| formula | symmetry | case | measured | functional | remark | result |
|---|---|---|---|---|---|---|
| PdInSn | P3m1 | (11-20) surface, 8.6 Å film | - | PBE | - | calculated bandgap 0.00 eV |
| ScB2 | - | (11-20) film, ca. 11 Å thick, outermost scandium exchanged for hafnium | - | PBEsol | - | average distance from each atom to its closest neighbor 2.000 Å; thickness t measured between outermost atomic centres 9.489 Å; substituent–host NN distance in the slab 2.528 Å |
| MgTiB4 | P6/mmm, No. 191 | - | - | LDA | - | frequency of the lowest Γ-point optical mode (negative values denote imaginary frequencies) 236.4 cm-1 |
| SnSi4C3Ge2 | Cm, No. 8 | - | - | LDA | - | density of states within about 0.4 eV of the Fermi energy 0.131 states/eV per atom |
| InSb | - | (100) film, ca. 12 Å thick, outermost antimony exchanged for arsenic | - | rVV10 | - | average distance from each atom to its closest neighbor 2.991 Å; thickness t measured between outermost atomic centres 9.606 Å; substituent–host NN distance in the slab 2.964 Å |
| rock-salt PbTe | - | (001) surface plane, t_film = 19.3 Å | bulk PbTe (Fm-3m): band gap = 0.3 eV (298 K) | PBE | - | calculated bandgap 0.96 eV |
| RuCo2 | C2/m, No. 12 | (100) surface plane, t_film = 9.0 Å | - | LDA | - | work function Φ 4.88 eV |
| SnP | P-3m1, No. 164 | (11-20) surface plane, t_film = 4.2 Å | - | PBE | - | E_vac − E_CBM 4.44 eV |
| BiSbSe2Te | R3m, No. 160 | - | BiSbSe2Te (phase not stated): band gap = 0.3 eV (single crystal, approximate, bulk gap of topological insulator) | HSE06@PBE | - | calculated bandgap 0.70 eV |
| PdNiSi | P31m, No. 157 | point defect Pt_{Ni}, 1 in every 9 substituted | - | PBE | - | density of states within about 0.4 eV of the Fermi energy 0.255 states/eV per atom |
| wurtzite ZnSe | P63mc | (11-20) surface, 4.0 Å film | - | PBEsol | - | average distance from each atom to its closest neighbor 2.365 Å; film thickness measured between the outermost atomic centers 2.350 Å; separation of the closest pair of atoms 2.365 Å |
| Si3C | P-4m2, No. 115 | - | - | GFN1-xTB (tight binding) | doubtful: the cell and its end members may not have kept one structure | mixing enthalpy (reference states: C and Si, both in space group Fd-3m) 243.8 meV atom⁻¹ |
| TiGe2O6 | C2, No. 5 | (001) surface plane, t_film = 5.8 Å | - | r2SCAN+rVV10 | - | E_vac − E_CBM 4.50 eV |
| Li2AgNbS4 | P-42m, No. 111 | - | - | PET-MAD-S 1.6+D3(BJ) (machine-learned potential) | - | formation energy -1.09 eV per atom |
| zinc-blende CdSe | - | point defect As_{Se}, 1 in every 16 substituted | - | r2SCAN | - | lattice parameter along the a axis 6.134 Å; doped-site bond distance d_avg, averaged over the 4 nearest neighbours 2.588 Å; ΔV_atom/V_atom -0.176 % |
| Ga6AlInN8 | Pm | - | - | HSE06@PBE | - | calculated bandgap 2.47 eV |